Computed values

According to PBEsol, Zn incorporated on the Al sublattice in lead aluminum tantalum oxide Pb2AlTaO6 (No. 225) (1 in 4) has an a of 7.866 Å, an average distance from the dopant site to its 6 nearest neighbors of 2.046 Å and a relative change in mean atomic volume of 1.493 %.
At the r2SCAN level, Al incorporated on the In sublattice (next to 2 As and 2 P) in In2Ga4PAs5 (No. 8) (1 in 6) shows an a of 13.49 Å, a cell length b of 4.064 Å, a c-axis lattice parameter of 11.53 Å, an average distance from the dopant site to its 4 nearest neighbors of 2.441 Å and a relative change in mean atomic volume of -1.258 %.